Relaxed structures from a DFT study of these cases:
- bis(ethylcyclopentadienyl)ruthenium adsorbed on a full inhibitor layer of ethanol (bound by EtOH + OH* → C2H5O* + H2O; 3.4 per nm²) on amorphous MoO3 with 4.1 OH per nm² (a model of molybdenum's native oxide)
- the reaction Ru(EtCp)2 → C14H17Ru* + H* (by C-H scission; Ru(EtCp)2 = bis(ethylcyclopentadienyl)ruthenium) at a full inhibitor layer of ethanol (bound by EtOH + OH* → C2H5O* + H2O; 3.4 per nm²) on amorphous MoO3 with 4.1 OH per nm² (a model of molybdenum's native oxide)
- the reaction O-H* + Ru(EtCp)2 → O-Ru(EtCp)* + EtCpH (Ru(EtCp)2 = bis(ethylcyclopentadienyl)ruthenium) at a full inhibitor layer of ethanol (bound by EtOH + OH* → C2H5O* + H2O; 3.4 per nm²) on amorphous MoO3 with 4.1 OH per nm² (a model of molybdenum's native oxide)
- the reaction [C2H5O]* + Ru(EtCp)2 → EtCp* + [C2H5O]Ru(EtCp) (Ru(EtCp)2 = bis(ethylcyclopentadienyl)ruthenium) at a full inhibitor layer of ethanol (bound by EtOH + OH* → C2H5O* + H2O; 3.4 per nm²) on amorphous MoO3 with 4.1 OH per nm² (a model of molybdenum's native oxide)
- bis(ethylcyclopentadienyl)ruthenium adsorbed on a full inhibitor layer of ethanol (bound by EtOH + OH* → C2H5O* + H2O; 3.4 per nm²), less one molecule per cell, on amorphous MoO3 with 4.1 OH per nm² (a model of molybdenum's native oxide)
- the reaction Ru(EtCp)2 → C14H17Ru* + H* (by C-H scission; Ru(EtCp)2 = bis(ethylcyclopentadienyl)ruthenium) at a full inhibitor layer of ethanol (bound by EtOH + OH* → C2H5O* + H2O; 3.4 per nm²), less one molecule per cell, on amorphous MoO3 with 4.1 OH per nm² (a model of molybdenum's native oxide)
- the reaction O-H* + Ru(EtCp)2 → O-Ru(EtCp)* + EtCpH (Ru(EtCp)2 = bis(ethylcyclopentadienyl)ruthenium) at a full inhibitor layer of ethanol (bound by EtOH + OH* → C2H5O* + H2O; 3.4 per nm²), less one molecule per cell, on amorphous MoO3 with 4.1 OH per nm² (a model of molybdenum's native oxide)
- the reaction [C2H5O]* + Ru(EtCp)2 → EtCp* + [C2H5O]Ru(EtCp) (Ru(EtCp)2 = bis(ethylcyclopentadienyl)ruthenium) at a full inhibitor layer of ethanol (bound by EtOH + OH* → C2H5O* + H2O; 3.4 per nm²), less one molecule per cell, on amorphous MoO3 with 4.1 OH per nm² (a model of molybdenum's native oxide)

They can include metastable forms and reference structures, such as a clean host or a free molecule. Learned potentials proposed many of the starting structures, and made any amorphous part.

A slab (C22H40Mo24O75Ru), relaxed in r2SCAN+rVV10 with the first 43 atoms held:
162
Lattice="13 0 0 -6.5 11.2583 0 0 0 30" pbc="T T F"
O -2.151 4.494 6
O -0.95 9.185 7.229
O 8.567 1.091 7.396
Mo -2.117 4.834 7.626
O -1.539 6.527 7.747
O 6.435 5.624 7.984
O 9.152 5.327 8.115
O -0.499 4.087 8.322
O 10.257 3.019 8.43
O 5.813 8.746 8.506
O 2.169 2.164 8.592
O 3.189 4.625 8.637
Mo -1.074 8.255 8.609
O 0.763 7.199 8.722
Mo 8.963 1.84 8.828
O 2.924 8.847 8.979
O 7.749 3.328 9.081
Mo 7.602 5.463 9.164
O -2.623 8.65 9.317
O 4.824 2.537 9.488
Mo 2.947 3.269 9.6
O 0.022 9.267 9.84
O 9.829 0.616 9.915
O -0.38 1.605 9.937
O 7.693 7.056 9.885
Mo 1.635 8.255 9.87
Mo -0.291 3.282 9.985
O -5.095 9.765 10.029
O 7.378 1.193 10.089
Mo 6.277 8.704 10.109
O -2.503 11.09 10.23
Mo 6.331 2.698 10.397
O 1.331 3.843 10.587
O 6.424 4.612 10.554
O -1.199 6.78 10.633
O 5.244 7.024 10.683
O 5.21 9.742 10.908
Mo -3.538 9.984 10.949
O 9.081 5.018 10.977
O -1.529 3.874 11.064
O 2.178 7.141 11.236
O 3.85 4.557 11.278
O 2.118 9.838 11.312
O 3.047 2.06 11.491
Mo 9.03 0.251 11.627
O 9.09 2.465 11.726
Mo 4.889 5.775 11.891
O -2.717 8.585 11.961
O 5.972 2.418 12.05
Mo -1.497 7.254 12.249
Mo 9.665 4.056 12.297
O 7.253 8.233 12.333
O -4.076 10.898 12.358
O 10.346 0.202 12.652
O 0.189 7.757 12.704
O 7.576 0.522 12.869
O 6.116 5.164 13.037
O -2.139 5.782 12.956
O 0.872 2.007 13.102
O 3.886 6.682 13.107
Mo 2.788 1.687 13.167
Mo 1.955 7.084 13.204
O 11.106 3.128 13.536
O 8.589 4.412 13.635
O 4.558 0.743 13.671
O 3.314 3.091 13.929
O 1.439 5.628 13.88
Mo 6.314 1.167 14.02
Mo 7.168 8.373 14.059
Mo -0.513 2.305 14.297
O -1.712 8.154 14.351
O 2.153 8.248 14.461
O 5.731 9.349 14.482
O 6.584 2.809 14.637
O -4.384 9.124 14.71
O 7.124 6.758 14.847
Mo 6.719 4.81 14.886
H 2.799 9.544 14.911
O 2.189 0.746 15.007
O 11.948 0.794 15.023
H -2.177 10.806 15.042
O 3.31 10.346 15.257
O 6.602 0.198 15.376
H -1.469 5.721 15.448
O 0.045 3.29 15.558
H 10.067 4.759 15.648
O 5.264 4.909 15.695
O -2.414 10.394 15.902
Mo -2.299 8.35 15.962
C -2.32 5.532 16.11
Mo 4.919 10.278 16.115
O -3.163 6.717 16.169
H 3.084 7.052 16.252
O 7.882 4.496 16.448
Mo -4.367 10.911 16.41
O 6.909 10.472 16.547
H 0.645 6.012 16.621
H 4.691 2.259 16.694
O -0.927 8.141 16.944
H 10.913 2.176 17.01
O 4.836 8.819 16.957
C 2.669 6.724 17.189
H 1.935 10.672 17.246
H 7.522 7.868 17.322
O -3.794 9.084 17.299
H -1.12 4.371 17.42
C 1.388 6.15 17.391
O 11.019 0.183 17.487
C -1.871 5.159 17.498
O 2.374 0.64 17.757
C 4.825 2.299 17.781
C 11.003 1.539 17.896
O 6.201 2.594 18.042
H 4.069 4.302 17.954
H -1.41 6.021 17.982
C -4.721 8.236 18.021
H 0.139 1.838 18.058
Mo 7.28 4.094 18.143
H -2.699 4.807 18.11
H -0.52 10.165 18.119
H 4.647 1.301 18.184
H 2.866 3.028 18.207
C 1.691 10.249 18.208
C 3.9 3.32 18.394
H -4.146 7.375 18.368
H 10.103 1.671 18.504
C 3.319 6.772 18.456
H 4.321 7.136 18.622
Ru 1.56 8.054 18.599
C -0.748 1.86 18.69
C 0.378 10.001 18.694
O 6.448 5.438 18.797
C 1.222 5.874 18.783
H 6.994 9.766 18.858
H -0.848 2.856 19.126
O 8.606 3.71 19.145
H 0.364 5.416 19.25
C 7.64 8.953 19.188
C 2.604 9.847 19.229
H 3.679 9.91 19.169
H -2.269 9.006 19.409
H -0.62 1.142 19.502
H 4.062 3.382 19.473
C 2.437 6.231 19.45
H -1.538 7.439 19.741
H 7.031 8.226 19.731
H -4.608 9.356 19.866
C 0.445 9.41 19.993
C -1.858 8.375 20.2
C 1.836 9.332 20.324
H 4.92 6.118 20.747
C 2.761 5.978 20.889
H -2.659 8.158 20.907
C -0.688 9.053 20.9
H 2.773 4.891 21.028
H 4.14 7.635 21.189
C 4.103 6.552 21.327
H 2.227 8.942 21.252
H -1.035 9.972 21.387
H 1.946 6.347 21.519
H -0.303 8.411 21.698
H 4.284 6.341 22.381

A slab (C8H22Mo24O75), relaxed in r2SCAN+rVV10 with the first 43 atoms held:
129
Lattice="13 0 0 -6.5 11.2583 0 0 0 27.5" pbc="T T F"
O -2.151 4.494 6
O -0.95 9.185 7.229
O 8.567 1.091 7.396
Mo -2.117 4.834 7.626
O -1.539 6.527 7.747
O 6.435 5.624 7.984
O 9.152 5.327 8.115
O -0.499 4.087 8.322
O 10.257 3.019 8.43
O 5.813 8.746 8.506
O 2.169 2.164 8.592
O 3.189 4.625 8.637
Mo -1.074 8.255 8.609
O 0.763 7.199 8.722
Mo 8.963 1.84 8.828
O 2.924 8.847 8.979
O 7.749 3.328 9.081
Mo 7.602 5.463 9.164
O -2.623 8.65 9.317
O 4.824 2.537 9.488
Mo 2.947 3.269 9.6
O 0.022 9.267 9.84
O 9.829 0.616 9.915
O -0.38 1.605 9.937
O 7.693 7.056 9.885
Mo 1.635 8.255 9.87
Mo -0.291 3.282 9.985
O -5.095 9.765 10.029
O 7.378 1.193 10.089
Mo 6.277 8.704 10.109
O -2.503 11.09 10.23
Mo 6.331 2.698 10.397
O 1.331 3.843 10.587
O 6.424 4.612 10.554
O -1.199 6.78 10.633
O 5.244 7.024 10.683
O 5.21 9.742 10.907
Mo -3.538 9.984 10.949
O 9.081 5.018 10.977
O -1.529 3.874 11.064
O 2.178 7.141 11.236
O 3.85 4.557 11.278
O 2.118 9.838 11.312
O 3.028 2.062 11.469
Mo 9.02 0.252 11.623
O 9.071 2.458 11.705
Mo 4.897 5.768 11.882
O -2.722 8.581 11.962
O 5.966 2.445 12.054
Mo 9.67 4.043 12.288
Mo -1.504 7.241 12.26
O 7.168 8.235 12.318
O -4.079 10.907 12.349
O 10.323 0.203 12.663
O 0.181 7.737 12.734
O 7.539 0.519 12.853
O -2.134 5.756 12.946
Mo 2.73 1.692 13.145
O 0.843 2.023 13.072
O 6.124 5.123 13.067
O 3.911 6.664 13.083
Mo 1.939 7.044 13.214
O 11.068 3.084 13.527
O 4.571 0.74 13.614
O 8.59 4.399 13.617
O 1.459 5.549 13.818
O 3.321 3.069 13.91
Mo 6.288 1.201 13.982
Mo 7.128 8.359 14.05
Mo -0.553 2.254 14.299
O -1.77 8.082 14.371
O 2.177 8.139 14.51
O 6.56 2.896 14.598
O -4.477 9.19 14.641
O 5.687 9.247 14.556
O 7.219 6.688 14.81
O 2.163 0.742 14.942
Mo 6.778 4.809 14.864
H -2.226 10.788 14.911
O 11.93 0.741 15.014
H 2.83 9.476 15.049
O 6.589 0.306 15.368
O 3.32 10.293 15.354
O -0.008 3.23 15.565
H -1.251 5.709 15.647
O 5.34 4.96 15.705
O -2.434 10.411 15.791
Mo -2.162 8.39 16.033
H -2.629 4.732 16.16
Mo 4.915 10.236 16.244
O 7.965 4.551 16.294
C -1.987 5.569 16.444
Mo -4.351 10.929 16.376
O -2.874 6.725 16.492
O 6.927 10.475 16.568
H 4.684 2.511 16.835
O -0.699 8.396 16.851
O 4.844 8.773 17.055
H 11.149 2.167 17.151
O -3.734 9.127 17.241
H 7.498 8.083 17.538
O 11.051 0.162 17.578
O 2.429 0.705 17.675
H -0.628 4.516 17.686
C -1.318 5.355 17.778
C 4.897 2.516 17.91
C 11.097 1.51 18.025
O 6.306 2.782 18.05
Mo 7.475 4.195 18.1
H -0.737 6.233 18.066
C -4.611 8.36 18.11
H 4.193 4.533 18.217
H 4.747 1.508 18.296
H 0.221 1.584 18.417
H -4.072 7.448 18.364
H 10.153 1.691 18.542
H 2.999 3.259 18.498
C 4.047 3.533 18.626
H -2.051 5.132 18.554
O 6.805 5.584 18.794
C -0.723 1.717 18.947
O 8.854 3.749 18.982
H -5.553 10.032 19.113
H -0.761 2.731 19.346
C -4.973 9.139 19.349
H 4.275 3.548 19.693
H 12.235 1.017 19.782
H -4.079 9.435 19.899
H 7.418 8.498 19.989

A slab (C8H22Mo24O75), relaxed in r2SCAN+rVV10 with the first 43 atoms held:
129
Lattice="13 0 0 -6.5 11.2583 0 0 0 27.5" pbc="T T F"
O -2.151 4.494 6
O -0.95 9.185 7.229
O 8.567 1.091 7.396
Mo -2.117 4.834 7.626
O -1.539 6.527 7.747
O 6.435 5.624 7.984
O 9.152 5.327 8.115
O -0.499 4.087 8.322
O 10.257 3.019 8.43
O 5.813 8.746 8.506
O 2.169 2.164 8.592
O 3.189 4.625 8.637
Mo -1.074 8.255 8.609
O 0.763 7.199 8.722
Mo 8.963 1.84 8.828
O 2.924 8.847 8.979
O 7.749 3.328 9.081
Mo 7.602 5.463 9.164
O -2.623 8.65 9.317
O 4.824 2.537 9.488
Mo 2.947 3.269 9.6
O 0.022 9.267 9.84
O 9.829 0.616 9.915
O -0.38 1.605 9.937
O 7.693 7.056 9.885
Mo 1.635 8.255 9.87
Mo -0.291 3.282 9.985
O -5.095 9.765 10.029
O 7.378 1.193 10.089
Mo 6.277 8.704 10.109
O -2.503 11.09 10.23
Mo 6.331 2.698 10.397
O 1.331 3.843 10.587
O 6.424 4.612 10.554
O -1.199 6.78 10.633
O 5.244 7.024 10.683
O 5.21 9.742 10.907
Mo -3.538 9.984 10.949
O 9.081 5.018 10.977
O -1.529 3.874 11.064
O 2.178 7.141 11.236
O 3.85 4.557 11.278
O 2.118 9.838 11.312
O 3.018 2.066 11.458
Mo 9.024 0.253 11.629
O 9.08 2.448 11.685
Mo 4.892 5.773 11.886
O -2.72 8.572 11.975
O 5.994 2.468 12.06
Mo 9.675 4.035 12.279
Mo -1.517 7.218 12.264
O 7.176 8.251 12.328
O -4.09 10.904 12.34
O 10.324 0.19 12.671
O 0.159 7.75 12.739
O 7.556 0.532 12.894
O -2.124 5.701 12.918
Mo 2.739 1.697 13.138
O 0.84 1.955 13.087
O 6.138 5.152 13.063
O 3.904 6.669 13.082
Mo 1.937 7.096 13.215
O 4.588 0.81 13.486
O 11.055 3.037 13.513
O 8.59 4.37 13.614
O 3.275 3.101 13.894
O 1.467 5.627 13.887
Mo 6.254 1.226 13.956
Mo 7.198 8.361 14.059
Mo -0.557 2.232 14.293
O -1.835 7.882 14.406
O 2.207 8.243 14.457
O 6.517 2.909 14.594
O -4.414 9.228 14.606
O 5.758 9.217 14.628
O 7.351 6.676 14.797
Mo 6.809 4.828 14.855
O 2.321 0.718 14.962
O 11.969 0.73 15.058
H 2.913 9.497 15.135
O 6.425 0.309 15.384
O 0.009 3.247 15.519
O 3.41 10.278 15.511
O 5.366 5.058 15.669
H -1.175 5.556 15.787
H -1.467 10.781 15.79
O -2.28 10.237 15.925
Mo -2.104 8.219 16.086
O 7.943 4.48 16.31
H -2.565 4.583 16.272
Mo 5.042 10.218 16.329
Mo -4.198 10.864 16.357
C -1.92 5.412 16.574
O -2.793 6.572 16.649
O -5.942 10.492 16.567
O -0.588 8.223 16.804
O 4.989 8.757 17.149
O -3.743 8.962 17.194
H -0.949 2.009 17.281
H 7.402 8.038 17.345
H 4.176 2.6 17.369
O 11.273 0.155 17.679
O 2.641 0.597 17.676
H -0.568 4.342 17.822
C -1.265 5.177 17.913
H 4.475 4.233 17.994
C -4.711 8.205 17.963
C 11.607 1.467 18.119
O 6.057 2.887 18.093
Mo 7.495 4.038 18.106
C 4.64 3.168 18.179
H -0.695 6.055 18.22
H 8.742 7.239 18.169
H 10.661 1.945 18.389
H -2.008 4.942 18.676
O 8.825 3.294 18.848
H 0.513 0.982 19.009
O 7.098 5.445 18.957
H -5.567 9.866 19.058
C -5.061 8.918 19.244
C -0.449 1.404 19.299
C 4.118 2.74 19.525
H 3.041 2.905 19.559
H 4.303 1.679 19.688
H -0.282 2.418 19.669
H 7.266 8.279 19.819
H -4.166 9.106 19.839
H 12.122 0.811 20.107
H 4.586 3.318 20.324

A slab (C22H40Mo24O75Ru), relaxed in r2SCAN+rVV10 with the first 43 atoms held:
162
Lattice="13 0 0 -6.5 11.2583 0 0 0 30" pbc="T T F"
O -2.151 4.494 6
O -0.95 9.185 7.229
O 8.567 1.091 7.396
Mo -2.117 4.834 7.626
O -1.539 6.527 7.747
O 6.435 5.624 7.984
O 9.152 5.327 8.115
O -0.499 4.087 8.322
O 10.257 3.019 8.43
O 5.813 8.746 8.506
O 2.169 2.164 8.592
O 3.189 4.625 8.637
Mo -1.074 8.255 8.609
O 0.763 7.199 8.722
Mo 8.963 1.84 8.828
O 2.924 8.847 8.979
O 7.749 3.328 9.081
Mo 7.602 5.463 9.164
O -2.623 8.65 9.317
O 4.824 2.537 9.488
Mo 2.947 3.269 9.6
O 0.022 9.267 9.84
O 9.829 0.616 9.915
O -0.38 1.605 9.937
O 7.693 7.056 9.885
Mo 1.635 8.255 9.87
Mo -0.291 3.282 9.985
O -5.095 9.765 10.029
O 7.378 1.193 10.089
Mo 6.277 8.704 10.109
O -2.503 11.09 10.23
Mo 6.331 2.698 10.397
O 1.331 3.843 10.587
O 6.424 4.612 10.554
O -1.199 6.78 10.633
O 5.244 7.024 10.683
O 5.21 9.742 10.908
Mo -3.538 9.984 10.949
O 9.081 5.018 10.977
O -1.529 3.874 11.064
O 2.178 7.141 11.236
O 3.85 4.557 11.278
O 2.118 9.838 11.312
O 3.019 2.065 11.472
Mo 9.018 0.253 11.629
O 9.077 2.458 11.705
Mo 4.883 5.778 11.883
O -2.722 8.573 11.98
O 5.985 2.464 12.058
Mo 9.666 4.044 12.292
Mo -1.501 7.244 12.262
O 7.229 8.226 12.324
O -4.096 10.901 12.339
O 10.312 0.199 12.681
O 0.197 7.796 12.677
O 7.535 0.522 12.857
O -2.132 5.751 12.937
O 6.137 5.139 13.038
O 0.859 2.033 13.119
O 3.906 6.677 13.086
Mo 2.761 1.7 13.16
Mo 1.948 7.192 13.201
O 4.579 0.771 13.53
O 11.063 3.073 13.532
O 8.584 4.381 13.634
O 3.322 3.099 13.909
Mo 6.256 1.201 13.964
O 1.486 5.789 14.018
Mo 7.245 8.332 14.057
Mo -0.522 2.329 14.331
O 2.28 8.432 14.337
O -1.622 8.015 14.389
O 6.473 2.922 14.589
O -4.318 9.102 14.642
O 5.839 9.264 14.585
Mo 6.708 4.806 14.849
O 7.271 6.65 14.8
O 2.283 0.723 14.94
H 3.076 9.627 14.989
O 12.046 0.844 15.149
O 6.566 0.342 15.375
O 3.568 10.364 15.448
O 0.014 3.403 15.53
H 10.017 4.883 15.577
O 5.228 5.083 15.582
H -1.452 5.742 15.606
O -2.339 10.259 15.903
Mo -2.143 8.392 16.005
C -2.384 5.584 16.161
H 2.852 6.955 16.17
O -3.135 6.803 16.255
Mo 5.177 10.246 16.328
O 7.743 4.48 16.409
Mo -4.104 10.886 16.355
H 0.512 5.691 16.517
O -5.892 10.455 16.555
O -0.749 8.188 17.03
H 1.762 10.617 16.962
C 2.397 6.7 17.112
O 5.033 8.761 17.112
H 10.986 2.078 17.198
H 3.647 2.817 17.173
C 1.17 6.012 17.311
H 7.484 7.972 17.317
O -3.734 9.037 17.327
H -1.38 4.266 17.513
C -2.108 5.076 17.556
H -0.85 10.47 17.572
O 11.265 0.117 17.721
O 2.672 0.654 17.666
H 4.07 4.469 17.659
H 0.375 1.871 17.831
O 5.523 3.009 17.939
C 4.135 3.416 17.943
C 1.312 10.239 17.869
H 9.985 4.708 18.037
C -4.705 8.231 18.006
C 11.26 1.49 18.079
Mo 7.046 4.034 18.113
H -1.698 5.885 18.163
Ru 1.027 8.017 18.243
H -4.215 7.299 18.289
C -0.083 10.569 18.333
C 2.929 6.975 18.406
C -0.381 1.89 18.616
H 3.868 7.472 18.591
H 6.357 0.347 18.706
C 0.941 5.848 18.711
H 10.474 1.613 18.829
H -0.434 2.902 19.02
O 8.199 3.14 18.979
O 6.674 5.45 18.972
C 2.046 9.771 18.975
H 7.239 9.862 18.969
H 3.122 9.733 19.059
H 0.124 5.319 19.174
C 7.752 8.937 19.23
C 3.543 3.162 19.306
H 2.48 3.412 19.283
H -2.205 9.006 19.328
H -0.073 1.216 19.417
C 2.042 6.44 19.401
C -0.193 9.583 19.475
H 3.64 2.11 19.573
H 7.04 8.272 19.724
H -4.447 9.171 19.934
C 1.098 9.342 19.973
H 4.035 3.781 20.06
C -1.492 9.255 20.122
H -1.888 10.175 20.577
H -1.042 7.226 20.701
H 4.444 6.648 20.846
C 2.295 6.365 20.875
H 1.345 8.9 20.927
H 2.37 5.303 21.134
H 3.541 8.141 21.078
C -1.438 8.139 21.153
C 3.563 7.078 21.326
H 1.421 6.734 21.42
H -2.433 7.919 21.542
H -0.802 8.401 22.002
H 3.692 6.989 22.405

A slab (C8H22Mo24O75), relaxed in r2SCAN+rVV10 with the first 43 atoms held:
129
Lattice="13 0 0 -6.5 11.2583 0 0 0 27.5" pbc="T T F"
O -2.151 4.494 6
O -0.95 9.185 7.229
O 8.567 1.091 7.396
Mo -2.117 4.834 7.626
O -1.539 6.527 7.747
O 6.435 5.624 7.984
O 9.152 5.327 8.115
O -0.499 4.087 8.322
O 10.257 3.019 8.43
O 5.813 8.746 8.506
O 2.169 2.164 8.592
O 3.189 4.625 8.637
Mo -1.074 8.255 8.609
O 0.763 7.199 8.722
Mo 8.963 1.84 8.828
O 2.924 8.847 8.979
O 7.749 3.328 9.081
Mo 7.602 5.463 9.164
O -2.623 8.65 9.317
O 4.824 2.537 9.488
Mo 2.947 3.269 9.6
O 0.022 9.267 9.84
O 9.829 0.616 9.915
O -0.38 1.605 9.937
O 7.693 7.056 9.885
Mo 1.635 8.255 9.87
Mo -0.291 3.282 9.985
O -5.095 9.765 10.029
O 7.378 1.193 10.089
Mo 6.277 8.704 10.109
O -2.503 11.09 10.23
Mo 6.331 2.698 10.397
O 1.331 3.843 10.587
O 6.424 4.612 10.554
O -1.199 6.78 10.633
O 5.244 7.024 10.683
O 5.21 9.742 10.907
Mo -3.538 9.984 10.949
O 9.081 5.018 10.977
O -1.529 3.874 11.064
O 2.178 7.141 11.236
O 3.85 4.557 11.278
O 2.118 9.838 11.312
O 3.045 2.065 11.474
Mo 9.018 0.253 11.626
O 9.077 2.453 11.681
Mo 4.896 5.772 11.884
O -2.723 8.579 11.973
O 5.97 2.451 12.056
Mo 9.677 4.033 12.278
Mo -1.508 7.231 12.26
O 7.138 8.237 12.312
O -4.073 10.912 12.347
O 10.322 0.197 12.664
O 0.171 7.744 12.732
O 7.551 0.545 12.874
O -2.126 5.734 12.937
O 0.874 2.011 13.082
O 6.154 5.176 13.055
O 3.904 6.664 13.086
Mo 2.757 1.696 13.151
Mo 1.941 7.066 13.216
O 11.068 3.048 13.506
O 4.584 0.737 13.611
O 8.598 4.367 13.614
O 3.341 3.08 13.909
O 1.456 5.585 13.851
Mo 6.287 1.238 13.988
Mo 7.146 8.351 14.043
Mo -0.55 2.22 14.28
O -1.789 7.997 14.396
O 2.175 8.19 14.486
O 6.49 2.947 14.601
O 5.67 9.146 14.618
O -4.507 9.284 14.564
O 7.406 6.685 14.789
O 11.98 0.675 14.946
Mo 6.814 4.85 14.859
H -2.185 10.699 14.899
O 2.222 0.765 15.004
H 2.811 9.513 15.099
O 6.59 0.362 15.388
O 3.32 10.308 15.43
O -0.027 3.181 15.568
O 5.369 5.145 15.639
H -1.172 5.585 15.711
O -2.402 10.327 15.777
Mo -2.099 8.301 16.074
O 7.939 4.485 16.314
H -2.513 4.626 16.344
Mo 4.941 10.206 16.264
Mo -4.311 10.866 16.362
H 4.44 3.03 16.639
C -1.86 5.476 16.554
O -2.746 6.634 16.601
O 6.956 10.435 16.556
O -0.607 8.368 16.838
O 4.822 8.776 17.127
O -3.732 9.003 17.163
H -0.29 1.632 17.469
O 11.234 0.216 17.558
O 2.504 0.521 17.743
C 4.391 3.011 17.729
H 8.252 7.298 17.717
H -0.458 4.454 17.775
H 5.188 0.998 17.857
C -1.119 5.319 17.857
H 3.368 2.761 18.01
O 6.711 2.319 18.053
Mo 7.78 3.811 18.08
H 4.616 4.01 18.109
H -0.501 6.194 18.063
C -4.504 8.27 18.149
C 11.938 1.296 18.167
C 5.332 1.984 18.306
H 11.21 2.101 18.296
H 7.567 8.823 18.302
O 9.318 3.384 18.656
H -1.813 5.154 18.681
O 7.146 5.021 19.078
H 0.251 0.055 19.337
H -2.791 7.585 19.257
H 5.221 1.892 19.389
C -3.721 8.129 19.429
C -0.473 0.856 19.486
H 0.044 1.701 19.945
H -3.486 9.107 19.852
H 11.746 0.515 20.166
H -4.315 7.566 20.152

A slab (C22H40Mo24O75Ru), relaxed in r2SCAN+rVV10 with the first 43 atoms held:
162
Lattice="13 0 0 -6.5 11.2583 0 0 0 30" pbc="T T F"
O -2.151 4.494 6
O -0.95 9.185 7.229
O 8.567 1.091 7.396
Mo -2.117 4.834 7.626
O -1.539 6.527 7.747
O 6.435 5.624 7.984
O 9.152 5.327 8.115
O -0.499 4.087 8.322
O 10.257 3.019 8.43
O 5.813 8.746 8.506
O 2.169 2.164 8.592
O 3.189 4.625 8.637
Mo -1.074 8.255 8.609
O 0.763 7.199 8.722
Mo 8.963 1.84 8.828
O 2.924 8.847 8.979
O 7.749 3.328 9.081
Mo 7.602 5.463 9.164
O -2.623 8.65 9.317
O 4.824 2.537 9.488
Mo 2.947 3.269 9.6
O 0.022 9.267 9.84
O 9.829 0.616 9.915
O -0.38 1.605 9.937
O 7.693 7.056 9.885
Mo 1.635 8.255 9.87
Mo -0.291 3.282 9.985
O -5.095 9.765 10.029
O 7.378 1.193 10.089
Mo 6.277 8.704 10.109
O -2.503 11.09 10.23
Mo 6.331 2.698 10.397
O 1.331 3.843 10.587
O 6.424 4.612 10.554
O -1.199 6.78 10.633
O 5.244 7.024 10.683
O 5.21 9.742 10.908
Mo -3.538 9.984 10.949
O 9.081 5.018 10.977
O -1.529 3.874 11.064
O 2.178 7.141 11.236
O 3.85 4.557 11.278
O 2.118 9.838 11.312
O 3.03 2.056 11.456
Mo 9.036 0.248 11.622
O 9.091 2.464 11.735
Mo 4.918 5.757 11.874
O 5.958 2.42 12.049
O -2.693 8.593 11.958
Mo 9.667 4.064 12.294
Mo -1.485 7.247 12.26
O -4.096 10.882 12.359
O 7.181 8.242 12.458
O 10.325 0.198 12.691
O 7.555 0.496 12.804
O 0.201 7.733 12.752
O -2.113 5.753 12.943
O 0.782 1.96 12.991
Mo 2.749 1.672 13.133
O 6.161 5.22 13.056
O 3.852 6.671 13.09
Mo 1.956 6.928 13.155
O 11.087 3.092 13.549
O 1.425 5.382 13.475
O 4.517 0.777 13.627
O 8.616 4.426 13.644
O 3.169 3.089 13.927
Mo 6.307 1.146 13.963
Mo -0.522 2.25 14.228
Mo 7.081 8.351 14.186
O -1.798 8.08 14.358
O 6.721 2.747 14.595
O 5.648 9.335 14.642
O 2.034 7.882 14.737
O 2.085 0.709 14.94
Mo 6.703 4.744 14.865
H 2.289 8.818 14.878
O -4.474 9.082 14.871
H -2.247 10.866 14.852
O 11.962 0.685 14.995
O 7.001 6.725 14.955
O 6.564 0.094 15.264
O 0.119 3.227 15.443
O 3.14 10.29 15.443
O 5.184 4.646 15.527
H -1.527 5.629 15.481
O -2.434 10.471 15.741
Mo -2.232 8.413 15.997
Mo 4.708 10.475 16.032
H 10.154 4.751 16.259
C -2.13 5.566 16.392
Mo -4.243 10.997 16.415
O 7.801 4.619 16.479
O -2.946 6.77 16.487
O -0.769 8.416 16.825
O 6.928 10.457 16.847
H 8.145 0.669 17.231
O 4.848 8.955 17.166
H 5.89 1.809 17.342
H 5.692 6.303 17.29
H 1.378 9.241 17.336
O 10.948 0.421 17.428
O -3.611 9.266 17.378
H 6.833 9.699 17.443
H -0.422 1.677 17.48
H 10.98 2.456 17.454
H -0.621 4.516 17.454
O 2.572 0.848 17.629
C -1.264 5.384 17.614
C 4.707 6.572 17.628
C 4.156 7.892 17.585
H -0.611 6.248 17.755
H 5.852 0.153 17.93
C 11.558 1.624 17.872
C 6.247 1.15 18.138
C 3.679 5.712 18.103
H 8.284 7.699 18.145
C 2.814 7.878 18.106
C 7.755 1.081 18.165
Mo 7.791 4.109 18.248
H 3.768 4.643 18.211
C 1.929 9.065 18.267
O 8.393 2.354 18.355
C 2.533 6.509 18.407
H 2.57 9.937 18.421
H -1.873 5.234 18.505
C -4.204 8.598 18.508
H 1.603 6.136 18.808
O 6.21 4.212 18.862
H -4.939 9.282 18.949
H 8.1 0.453 18.989
H 5.841 1.506 19.086
H -2.425 7.557 19.113
O 8.82 5.111 19.175
H 0.274 8.076 19.259
C 11.552 1.672 19.383
C 0.941 8.925 19.417
C -3.155 8.248 19.533
H 0.311 9.812 19.503
Ru 4.212 7.158 19.641
H -0.995 2.607 19.718
H 12.126 0.841 19.795
H 10.53 1.628 19.76
H -2.643 9.147 19.882
H -3.63 7.752 20.381
H 1.468 8.774 20.362
H 2.785 4.255 20.487
H 6.285 8.926 20.747
H 6.762 6.263 20.757
C 5.842 6.751 21.047
C 5.587 8.154 21.038
H 5.226 4.097 21.063
C 3.117 4.063 21.508
C 4.658 6.08 21.496
C 4.241 8.368 21.465
H 3.752 9.324 21.572
H 3.092 2.986 21.678
C 4.524 4.608 21.725
C 3.672 7.09 21.753
H 2.666 6.915 22.101
H 2.397 4.522 22.188
H 4.843 4.392 22.752
